Calculated properties

At the HSE06 ΔSCF on r2SCAN+rVV10 geometries level, a surface Ga atom (bonded to 4 O, and to F of the adsorbate; 1.7 Å below the adsorbate-free surface's top heavy atom) beside intact adsorbed XeF2 on bare non-crystalline InGaZnO4 (coverage 0.86 × 10¹⁴ cm⁻²) (remark: its lab check passed, but had no case like this; one small patch, and a learned potential made the glass; its calibration, in a metal, may not carry over; at best metastable, as a reacted form is lower) shows an E_B(Ga 2p3/2) (adsorbate-free surface E_vac = 0, calibrated to one experimental line) of 1123.11 eV.